DFT results

At the r2SCAN+rVV10 level, La6Ge2I5Br2 (C2/m) shows an E_f of -1.59 eV per atom.
According to r2SCAN, with a core hole, Br1 Cu1 Se1 Zn1 (P3m1) (element: Cu) has a mean Cu 2p3/2 BE (with core hole) of 932.63 eV and a ΔEB of Cu 2p3/2 (max − min over sites) of 1.15 eV.
At the r²SCAN level, Li3 Pd1 Pt2 (P-3m1) shows a bulk resistivity at room temperature of 4.3 micro-ohm cm.
Experimentally, Nb2O5 (phase not stated) has a formation enthalpy of -455.2 kcal/mol (298 K, combustion calorimetry). According to GGA-PBEsol, Nb2O5 (C2) has an E_f of -2.70 eV per atom.